crystal	space group	case	functional	remark	result
ordered Mo₀.₅W₀.₅Pt₂Pd₂	P2₁/m, no. 11	m/n superlattice, m = 2, n = 2	r2SCAN	-	average volume per atom 15.1 Å³ per atom
antiperovskite Sr₃SnO	-	-	LDA	-	computed band-gap energy 0.00 eV
MnPtNi₂	I-4m2, no. 119	-	PBEsol	not the ground state	formation energy from the elements -0.16 eV atom⁻¹
ordered TiPdSi₀.₅Ge₀.₅	P2₁/m, no. 11	m/n superlattice, m = 2, n = 2	PBEsol	-	elastic-constant Debye temperature T_D 454.6 K
InBr	Fm-3m	-	HISS	-	direction-averaged hole mass m_h (harmonic mean) 0.287 mₑ
PbSn₂S₂Se	Cmc2₁, no. 36	-	PBEsol	-	average volume per atom 25.9 Å³ per atom
CdY₃Al₂	P4/mmm, no. 123	-	PBEsol	-	bulk modulus B 66 GPa
NbMoS₄	R-3m, no. 166	m/n superlattice, m = 1, n = 1	RPA@r2SCAN	-	formation energy from the elements -0.95 eV atom⁻¹
Mg₂Ga₂S₅	-	2D slab	HISS	-	EA 3.39 eV
NbTiMoCo	P4mm	-	PBEsol	-	average DOS within approximately ±0.4 eV of the Fermi level 0.910 states/eV per atom
Ce₂AgAuGe₂	P3m1, no. 156	m/n superlattice, m = 1, n = 1	PBEsol	-	average volume per atom 21.5 Å³ per atom
NbPd2	Immm	-	r2SCAN	-	average volume per atom 15.6 Å³ per atom
LaCl₂I	P2₁/m, no. 11	-	revTPSS	doubtful	direction-averaged hole mass m_h (harmonic mean) 1.641 mₑ
InGaSSe₂	-	2D slab, 180°-twisted bilayer, Se-on-In stacking	HSE06+D3(BJ)	doubtful: the run may have ended in a false, metastable or unconverged electronic or spin state	computed band-gap energy 0.32 eV
ordered NiPdGe₀.₅Si₀.₅	P4mm, no. 99	m/n superlattice, m = 1, n = 1	MACE-MPA-0 (machine-learned potential)	-	Hill-averaged shear modulus G_H 41.83 GPa; Hill Young's modulus E_H 114.2 GPa; frequency of the highest optical mode at Γ in the computed cell 320.1 cm⁻¹; isotropic Poisson ratio (VRH) 0.365; longitudinal sound velocity v_l (polycrystalline) 4.930 km s⁻¹; polycrystalline shear wave velocity 2.271 km s⁻¹
SrLiP	P-6m2	-	r2SCAN	-	bulk modulus B 45 GPa